Calculated properties

Crystal  Symmetry  Case  Theory  Remark  Result
Mo vacancy–H adatom complex in freestanding monolayer 2H-MoTe<sub>2</sub>  -  -  r2SCAN+rVV10  the same atoms are lower as another defect; a lower bound, as the guest's own compounds aren't counted; not checked against measurements  neutral defect formation energy (Mo-rich, H from H<sub>2</sub> gas) 3.93 eV; neutral defect formation energy (Te-rich, H from H<sub>2</sub> gas) 3.27 eV
bare (110) face of molybdenum  -  reaction [C5H4N]* + Ru(tmm)(CO)3 → [C5H4N]Ru(tmm)(CO)2* + CO (Ru(tmm)(CO)3 = tricarbonyl(trimethylenemethane)ruthenium) at a full inhibitor layer of pyridine (bound by pyridine → C5H4N* + ½ H2; 4.6 per nm²), 1.54 nm² cell  rev-vdW-DF2//r2SCAN+rVV10  not checked against measurements; from a constrained structure, not a true saddle  transition-state level, with the zero of energy at the separated reactants 4.29 eV; activation energy E<sub>a</sub> referenced to the adsorbed state 4.71 eV
free-standing cubic (P-43m) HfO<sub>2</sub>(111) slab with 4 cation layers  -  bare, held to its symmetry  one-shot HSE06 on r2SCAN+rVV10 orbitals and geometries  not checked against measurements  energy of the parent bulk crystal relative to the bulk monoclinic (P21/c) phase 184.8 meV per cation
monoclinic (P21/c) ZrO2 with Al on 3.12% of the cation sites, Ga on 3.12% of the cation sites and compensating vacancies on 1.56% of the O sites  -  stress-free, one quasi-random Zr30AlGaO63 cell  GGA-PBEsol  not checked against measurements  shortest pseudocubic lattice parameter 5.125 Å; b<sub>pc</sub> (a<sub>pc</sub> ≤ b<sub>pc</sub> ≤ c<sub>pc</sub>) 5.172 Å; maximum pseudocubic lattice parameter 5.302 Å
SiO<sub>2</sub>/Si<sub>0.75</sub>Ge<sub>0.25</sub>(001) strained to Si  -  Si atom (bonded to 3 O at 1.58 to 1.59 Å and 1 F at 1.67 Å; bonded to the added F; 3.5 Å into the amorphous SiO2 from the interface) at an O vacancy with added F (charge +1; 1.8 Å into the amorphous SiO2 from the interface) in a stack  HSE  one small model of the interface; the alloy is an ordered stand-in  IAO partial charge on Si in the ground state 1.90 e
electron attachment to an isolated MoCl<sub>2</sub>(NH<sub>2</sub>) molecule with dissociation into neutral MoCl<sub>2</sub> and the NH<sub>2</sub>⁻ anion  -  -  B2GP-PLYP-D3(BJ)//ωB97X-D3(BJ)  not checked against measurements  0 K thermochemical limit for the reaction 3.06 eV
product complex of the gas-phase ligand exchange Al(CH3CH(CH3)O)(CH3)2 + Zn(C2H5)2 → Al(CH3CH(CH3)O)(C2H5)(CH3) + Zn(C2H5)(CH3)  -  singlet  ωB97X-D3(BJ)  -  entropy relative to the separated reactants at 298 K and 1 bar -214.6 J/(mol K); r_O–Zn (extra reactant–reactant bond) 1.99 Å; Mayer bond order for the additional inter-reactant O-Zn bond 0.40; net Hirshfeld charge on the first reactant moiety -0.05 e
reaction [Cr(H<sub>2</sub>O)<sub>6</sub>]³⁺ + C<sub>3</sub>H<sub>3</sub>N<sub>2</sub>⁻ ⇌ [Cr(C<sub>3</sub>H<sub>4</sub>N<sub>2</sub>)(OH)(H<sub>2</sub>O)<sub>4</sub>]²⁺ + H<sub>2</sub>O in aqueous solution  -  ligand, in any protonation state: pyrazole  LC-ωPBE-D3(BJ)/SMD//B3LYP-D4 with no outer waters  the same calculation in ωB97M-V/SMD missed its lab check; the method's mean absolute error on like measurements is 8.8 log units  log10 of the stability constant at 25 °C 30.3
neutral Rb atom interacting with a neutral Zr atom in vacuum  -  lowest electronic state found, head-on collision, by centre-of-mass energy  scalar-relativistic ωB97M-V  not checked against measurements  internuclear separation at closest approach for E = 1000 eV 0.639 Å; internuclear separation at closest approach for E = 3000 eV 0.4587 Å
gas-phase dissociative electron attachment e⁻ + AlEtCl2 → AlCl2 + C2H5⁻  -  -  r2SCAN-D4//ωB97X-D3(BJ)  not checked against measurements  0 K thermochemical limit for the reaction 3.46 eV
Ti2AlC  P63/mmc  H migration by the interstitial mechanism, no tunneling, in the fastest direction, within the (001) plane, under 1 bar of H2, as if the solution stayed dilute and no compound formed  r2SCAN+rVV10 + harmonic transition-state theory on rescaled r2SCAN geometries and vibrations  not checked against measurements; beyond the dilute limit, so only a formal value  common logarithm of the permeability coefficient in atoms per metre per second at 100 °C 18.1; common logarithm of the permeability coefficient in atoms per metre per second at 400 °C 18.5
m-ZrO<sub>2</sub>(-111) hydroxylated with 4.5 bridging OH nm⁻²  -  inhibitor layer of acetic acid (bound by AcOH + OH* → C2H3O2* + H2O), 1.33 nm² cell, 0.8 molecules per nm²  r2SCAN+rVV10  -  fraction of surface area covered by the molecules' vdW spheres 0.12; D<sub>max</sub> of the openings in the layer 9.8 Å; mean molecular height above the surface, measured to the topmost atom 3.3 Å